formula & space group & method & atomic volume [Å³/atom] \\
\hline
TaMoN2 & P3m1 & SevenNet-l3i5 (machine-learned potential) & 10.5 \\
Hf2Zr3N5 & R-3m & PET-OMAD-S (machine-learned potential) & 11.6 \\